First-principles data

formula	space group	method	calculated widest gap in the density of states around E_F [eV]	calculated occupied-unoccupied gap [eV]
InAl₂N₃	P3m1	DFT-HSE06	1.671	1.671